First-principles data

| Compound | Symmetry | Case | expt. | Functional | Mean-field estimate of the Curie point from Jij fitted to HSE06 spin-configuration energies [K] | Weiss temperature θ from exchange constants fitted to HSE06 spin-configuration energies [K] | Magnon bandwidth from HSE06 energy mapping [meV] | HSE06 spin wave stiffness coefficient from exchange constants fitted to spin configurations [meV Å²] |
|---|---|---|---|---|---|---|---|---|
| orthorhombic GdMnO₃ | Pnma | transition: Curie | Curie-Weiss temperature -34.4 K (orthorhombic perovskite, polycrystal, Curie-Weiss fit of susceptibility) | HSE06 fit to orders | 83 | -26 | 23 | 33 |